Computed values

hexafluorobutadiene adsorbed on a free sheet of graphene, coverage 0.77 per nm², intact by r2SCAN+rVV10 -> shortest nonbonded distance from adsorbate C to surface C 3.23 Å